Simulation summary

We ran r²SCAN+rVV10//rev-vdW-DF2 on the N(CH3)2 adlayer on Mo/Si-terminated t-MoSi2(110) (supercell area of 1.25 nm²) (remark: not checked against measurements) and found that its mean formation energy per adsorbate at 5.6 per nm², referenced to CH4(g), NH3(g) and H2(g) is 1.86 eV. We ran optB88-vdW//rev-vdW-DF2 on an adlayer of RuCp on Ru(0001) (supercell area of 1.59 nm²) (remark: not checked against measurements) and found that its ΔEf per adsorbate at 4.4 nm^-2 vs. Ru(s), CH4(g), H2(g), mean is 5.17 eV. We ran RPBE//rev-vdW-DF2 on an adlayer of Cp on Si-terminated C49-TiSi2(021) (axes a < c < b) (supercell area of 1.9 nm²) (remark: not checked against measurements) and found that its mean reaction energy per adsorbate for forming the adlayer from CH4(g) and H2(g), at 3.7 nm⁻² is 7.01 eV, its mean reaction energy per adsorbate for forming the adlayer from CH4(g) and H2(g), at 4.2 nm⁻² is 7.16 eV, its mean reaction energy per adsorbate for forming the adlayer from CH4(g) and H2(g), at 4.7 nm⁻² is 7.42 eV and its mean reaction energy per adsorbate for forming the adlayer from CH4(g) and H2(g), at 5.3 nm⁻² is 7.69 eV. We ran RPBE//rev-vdW-DF2 on CH3O/Mo(111) (supercell area of 1.2 nm²) (remark: the surface itself rearranges) and found that its mean formation energy per adsorbate at 11.6 per nm², referenced to CH4(g), H2O(g) and H2(g) is 1.32 eV and its mean formation energy per adsorbate at 13.3 per nm², referenced to CH4(g), H2O(g) and H2(g) is 1.71 eV.